Calculated properties

GGA-PBEsol predicts that Ru₃Ga (Fm3̄m) has a mean atomic volume of 13.7 Å³ per atom.